At the DD-r2SCAN level, B on Si's site next to C on Si's site in 4H-SiC in P63mc (in its lowest form at each charge) (remark: not checked against measurements) shows an Ω_rel at q = 0 of -13.1 Å³, a rate of change of formation energy with (001) in-plane biaxial tensile strain at charge 0 of 315 meV/%, a strain sensitivity of the defect formation energy under [100] uniaxial tensile stress, signed minimum over orientations (q = 0) of 73 meV/% and a strain sensitivity of the defect formation energy under [100] uniaxial tensile stress, signed maximum over orientations (q = 0) of 183 meV/%.